We ran PBE on Cl substituting for S (site 2 of 3) in NbWS3Te in P3m1 (1 in 12) (remark: doubtful) and found that its density of states within about 0.4 eV of the Fermi level is 0.398 states/eV per atom.